LDA predicts that a parallel bilayer of MoS2 in AbA BcB stacking (at +1% biaxial strain, sites lettered from the bottom, anions in capitals) (remark: not checked against measurements) has an interlayer spacing d (between the facing atomic planes) of 2.870 angstrom, a potential step (top vacuum minus bottom vacuum) of -89.1 mV, an interlayer shear mode frequency in the rigid-layer approximation of 26.3 cm^-1, a layer-breathing mode (LBM) frequency for rigid layers of 38.5 cm^-1, a VB splitting at K (top two bands) of 99 meV and an avg. ESP at upper-layer atoms minus avg. ESP at lower-layer atoms of -86.7 mV.
optB86b-vdW predicts that parallel-stacked bilayer PtS2 (AbC AbC) (site letters run upward through the stack, cations lowercase and anions uppercase) (remark: not checked against measurements; sensitive to the choice of valence shells) has an interlayer spacing d (between the facing atomic planes) of 2.552 angstrom.
rev-vdW-DF2 predicts that an antiparallel bilayer of CdI2-type ZnCl2 on H-MoTe2 in AbA BaC stacking (stacking written from the bottom layer up, anion sites capitalized, lattice mismatch fully accommodated by strain) (remark: not checked against measurements; sensitive to the choice of valence shells) has an interlayer spacing d (between the facing atomic planes) of 3.370 angstrom.
LDA predicts that a parallel bilayer of HfS2 on ZrS2 in AbC AbC stacking (sites lettered from the bottom, anions in capitals, strained to a common lattice) (remark: not checked against measurements) has an interlayer spacing d (between the facing atomic planes) of 2.771 angstrom, a potential step (top vacuum minus bottom vacuum) of 44.6 mV, an interlayer shear mode frequency in the rigid-layer approximation of 20.8 cm^-1 and a layer-breathing mode (LBM) frequency for rigid layers of 41.2 cm^-1.
LDA gives a parallel bilayer of CdI2-type PbCl2 on InSe in AbbA BcA stacking (stacking written from the bottom layer up, anion sites capitalized, lattice mismatch fully accommodated by strain) (remark: not checked against measurements) an interlayer spacing d (between the facing atomic planes) of 2.823 angstrom, a potential step (top vacuum minus bottom vacuum) of 97.4 mV, an interlayer shear mode frequency in the rigid-layer approximation of 13.8 cm^-1 and a layer-breathing mode (LBM) frequency for rigid layers of 25.9 cm^-1.
optB86b-vdW gives a vdW heterojunction of 1L HfSe2 on 1L GaSe with antiparallel AbbA-BaC stacking order (stacking written from the bottom layer up, anion sites capitalized, lattice mismatch fully accommodated by strain) (remark: not checked against measurements; sensitive to the choice of valence shells) an interlayer spacing d (between the facing atomic planes) of 3.219 angstrom.
rev-vdW-DF2 predicts that an antiparallel bilayer of HfSe2 on ZrSe2 in AbC AcB stacking (sites lettered from the bottom, anions in capitals, strained to a common lattice) (remark: not checked against measurements; sensitive to the choice of valence shells) has an interlayer spacing d (between the facing atomic planes) of 3.081 angstrom.
r²SCAN+rVV10 predicts that the AbC/AcB structure of antiparallel (AP) bilayer HfSe2 (vertical pressure Pz = 2 GPa, site labels in bottom-up order, uppercase anions) (remark: not checked against measurements) has an interlayer spacing d (between the facing atomic planes) of 2.958 angstrom, a potential step (top vacuum minus bottom vacuum) of 77.3 mV, an interlayer shear mode frequency in the rigid-layer approximation of 16.0 cm^-1, a layer-breathing mode (LBM) frequency for rigid layers of 37.1 cm^-1, an avg. ESP at upper-layer atoms minus avg. ESP at lower-layer atoms of 62.9 mV and an interlayer electron transfer (bottom to top) of -1.85 ×10¹² cm⁻².
LDA gives an antiparallel bilayer of WS2 in AbA BaB stacking (site letters run upward through the stack, cations lowercase and anions uppercase) (remark: not checked against measurements) an interlayer spacing d (between the facing atomic planes) of 2.947 angstrom, an interlayer shear mode frequency in the rigid-layer approximation of 20.1 cm^-1 and a layer-breathing mode (LBM) frequency for rigid layers of 31.8 cm^-1.
rev-vdW-DF2 gives the H-WSTe/WSe2 heterobilayer with AbA BaB stacking (top layer S-W-Te from the bottom up) (stacking written from the bottom layer up, anion sites capitalized, lattice mismatch fully accommodated by strain) (remark: not checked against measurements; sensitive to the choice of valence shells) an interlayer spacing d (between the facing atomic planes) of 3.100 angstrom.
rev-vdW-DF2 gives a parallel bilayer of ZrSe2 on GaSe in AbbA BcA stacking (sites lettered from the bottom, anions in capitals, strained to a common lattice) (remark: not checked against measurements; sensitive to the choice of valence shells) an interlayer spacing d (between the facing atomic planes) of 3.091 angstrom.
rev-vdW-DF2 gives a parallel bilayer of InSe in AbbA BccB stacking (under a vertical pressure of 8 GPa, sites lettered from the bottom, anions in capitals) (remark: not checked against measurements; sensitive to the choice of valence shells) an interlayer spacing d (between the facing atomic planes) of 2.347 angstrom.
r²SCAN+rVV10 gives a rhombohedral-stacked WSe2 bilayer in the AbA BcB configuration (site letters run upward through the stack, cations lowercase and anions uppercase) an interlayer spacing d (between the facing atomic planes) of 3.280 angstrom, a potential step (top vacuum minus bottom vacuum) of -47.7 mV, an interlayer shear mode frequency in the rigid-layer approximation of 13.9 cm^-1, a layer-breathing mode (LBM) frequency for rigid layers of 24.7 cm^-1 and a VB splitting at K (top two bands) of 54 meV.
LDA gives a bilayer of GaSe-type In2SSe (Se-In-In-S from the bottom) on InSe in AbbA BccB stacking (stacking written from the bottom layer up, anion sites capitalized, lattice mismatch fully accommodated by strain) (remark: not checked against measurements) an interlayer spacing d (between the facing atomic planes) of 2.891 angstrom, a potential step (top vacuum minus bottom vacuum) of -221.1 mV, an interlayer shear mode frequency in the rigid-layer approximation of 14.2 cm^-1 and a layer-breathing mode (LBM) frequency for rigid layers of 25.3 cm^-1.
optB86b-vdW predicts that an anti-aligned MgCl2-on-H-MoTe2 bilayer in the AbA BaC registry (stacking written from the bottom layer up, anion sites capitalized, lattice mismatch fully accommodated by strain) (remark: not checked against measurements; sensitive to the choice of valence shells) has an interlayer spacing d (between the facing atomic planes) of 3.417 angstrom.
rev-vdW-DF2 gives the AbC/AcB structure of antiparallel (AP) bilayer PtSe2 (vertical pressure Pz = 4 GPa, site labels in bottom-up order, uppercase anions) (remark: not checked against measurements; sensitive to the choice of valence shells) an interlayer spacing d (between the facing atomic planes) of 2.470 angstrom.